Computed values

According to r²SCAN, Zr2Cu2GeSiP2 (P-4m2) has a colour CIELAB (L*) of 75, a colour CIELAB (a*) of -1, a colour CIELAB (b*) of 2 and a colour CIELAB (C*) of 2. According to r²SCAN with spin–orbit coupling, Sr2CuO2Br (R-3m) has a valence spin splitting of 0.00 meV, a valence spin splitting coefficient α of 0.00 eV Å, a conduction spin splitting of 0.00 meV and a conduction spin splitting coefficient α of 0.00 eV Å. At the r²SCAN+U+rVV10 level, KLiMnBr6 (P312) shows a field gradient Vzz (K) of -1.02 ×10²¹ V/m², a field gradient's asymmetry (K) of 0.00, a quadrupole coupling size (K) of 1.49 MHz, a highest NQR line (K) of 0.746 MHz, a field gradient Vzz (Li) of 0.014 ×10²¹ V/m² and a field gradient's asymmetry (Li) of 0.00. According to r²SCAN, Y3Mg3Pd2Ga (P-62m) has a plasma frequency of 3.80 eV, a rms Fermi velocity of 4.05 ×10⁵ m/s, a resistivity times mean free path of 15.3 ×10⁻¹⁶ Ω m², a lowest plasma frequency of 2.58 eV, a highest plasma frequency of 5.48 eV and a resistivity times mean free path along best axis of 7.69 ×10⁻¹⁶ Ω m². According to r²SCAN, Ru5Al4Si (P4/mmm) has a formation energy of -0.73 eV/atom. At the r²SCAN level, Nb2VFe (P4/mmm) shows a mean Bader charge (Nb) of 0.33 e, a mean Bader charge (V) of 0.24 e and a mean Bader charge (Fe) of -0.89 e. At the r²SCAN level, Ni3Cu4Zn2 (C2/m) shows a bulk modulus of 172 GPa. According to r²SCAN, Sr8AgIn2 (C2/m) has a mean Bader basin volume (Sr) of 28.8 Å³, a mean Bader basin volume (Ag) of 72.0 Å³ and a mean Bader basin volume (In) of 72.9 Å³.